Q: What does PBEsol ΔSCF on r²SCAN+rVV10 geometries give for a surface Hf atom (bonded to 6 O, and to Cl of the adsorbate; 1.3 Å below the adsorbate-free surface's top heavy atom; one of 2 alike) beside reacted Cl2 (split into Cl (on O) and Cl (on Hf)) on bare monoclinic HfO2(-111) (coverage 0.76 per nm²) (remark: its lab check passed, but had no case like this; other products may be lower; less sure for a transition metal in a compound)?
A: The binding energy offset of the hafnium 4f7/2 photoemission peak from the substrate's own peak is 0.14 eV.